MACE-MPA-0 (machine-learned potential) run on AlGaB2N4 (Amm2) finished: formation energy = -0.8 eV atom⁻¹
GGA-PBEsol run on ordered GaAs0.8Sb0.2 (Cm) finished: formation energy = -0.3 eV atom⁻¹
PBE+U run on TbGd4Ag2Sb (I4/mcm) finished: formation energy = -0.4 eV atom⁻¹
MACE-MPA-0 (machine-learned potential) run on CdSnZn2O4 (Imm2) finished: formation energy = -1.2 eV atom⁻¹
GGA-PBE run on Ti2VC2Si (P63mc) finished: formation energy = -0.8 eV atom⁻¹
PET-OMAD-S (machine-learned potential) run on CaZrNP (R3m) finished: formation energy = -1.4 eV atom⁻¹
PET-OMat-S (machine-learned potential) run on RuMo2Pd (P4/mmm) finished: formation energy = 0.2 eV atom⁻¹
PET-OMat-S (machine-learned potential) run on WReS4 (P-6m2) (remark: doubtful: it includes the strain energy of another functional's geometry) finished: formation energy = -0.5 eV atom⁻¹
GGA-PBE run on Ca2BiTaO6 (P4/mmm) finished: formation energy = -2.1 eV atom⁻¹
GGA-PBEsol run on ordered Mo0.5W0.5Se3 (P4mm) finished: formation energy = 0.2 eV atom⁻¹
r²SCAN run on Pd5Ge2Si3 (C2/m) finished: formation energy = -0.3 eV atom⁻¹
LDA run on Pt2Ni2GeSi3 (Pm) (remark: doubtful: it includes the strain energy of another functional's geometry) finished: formation energy = -0.6 eV atom⁻¹